DFT results

With r2SCAN with HSE06 band edges, we obtain for F on O's site in SrLa2O4 (space group Fd-3m) (in the growth that favours it most) (remark: further charges may be stable) a formation energy with the Fermi level at midgap of -1.25 eV.